Computed values

Compound & Theory & Remark & ΔG$_{rxn}$ at 298 K and 1 bar [kJ/mol] & ΔG$_{rxn}$ at 500 K and 1 bar [kJ/mol] & ΔG$_{rxn}$ at 700 K and 1 bar [kJ/mol] \\
\hline
gas-phase reaction WOF4(AsH3) → WOF4 + AsH3 & ωB97M-V//PBE0-D3(BJ) & this method missed its lab check & -7 & -36 & -64 \\